Simulation summary

With HSE, we obtain for the sodium lanthanum tin oxide NaLaSnO₄ [P4/nmm, No. 129] a calculated smallest direct gap of 3.998 eV.

Calculations on Mg₆SO₃Se₂ [P1, No. 1] (+3% biaxial strain in the (100) plane) with r²SCAN yield a calculated smallest direct gap of 2.144 eV.

With HSE, we obtain for BaCs₂Cl₂Br₂ [I4/mmm, No. 139] (on the lattice of Cs2PbCl2Br2) a calculated smallest direct gap of 5.635 eV.

Calculations on TiAgCuFr₂Te₄ [C222, No. 21] with HISS+SOC yield a calculated smallest direct gap of 2.361 eV.

With DD-RSH-CAM, we obtain for ZnSr₂O₂Br₂ [C2/m, No. 12] a calculated smallest direct gap of 6.570 eV.

Calculations on KICl2 [P63/mmc] with HSE yield a calculated smallest direct gap of 3.261 eV.

With HSE, we obtain for the thallium gold iodide TlAuI₂ [C2/m, No. 12] (+1% uniaxial strain along [001]) a calculated smallest direct gap of 2.913 eV.

With HSE, we obtain for the copper gallium chloride CuGaCl₄ [I4̄, No. 82] (+2% biaxial strain in the (001) plane, other dimensions held) a calculated smallest direct gap of 3.898 eV.

With HSE, we obtain for the calcium yttrium copper selenide CaYCuSe₃ [Cmcm, No. 63] a calculated smallest direct gap of 2.160 eV.

With HSE, we obtain for the lanthanum tantalum oxide LaTaO₄ [I4₁/a, No. 88] (+1.2% biaxial strain in the (001) plane) a calculated smallest direct gap of 6.477 eV, an energy relative to the unstrained cell of 3.142 meV/atom and a mean in-plane stress, positive in tension of 2.908 GPa.

Calculations on the magnesium zinc oxide Mg₇ZnO₈ [R3̄m, No. 166] with HSE yield a calculated smallest direct gap of 5.418 eV.

With HISS, we obtain for BaYF5 [P4/mmm] (-2.25% biaxial strain in the (001) plane, other dimensions held) a calculated smallest direct gap of 9.891 eV.

With SCAN+rVV10, we obtain for the lithium aluminum sulfide LiAlS₂ [P3̄m1, No. 164] a calculated smallest direct gap of 3.936 eV.

With GGA-PBEsol, we obtain for HgLiAgSiSe₄ [I4̄, No. 82] a calculated smallest direct gap of 0.776 eV.

With DD-RSH-CAM, we obtain for the potassium tin fluoride K₂SnF₆ [P3̄1m, No. 162] a calculated smallest direct gap of 13.02 eV.

Calculations on Li3BrICl [Cc] (+1.5% biaxial strain in the (100) plane, other dimensions held) with HSE yield a calculated smallest direct gap of 5.422 eV.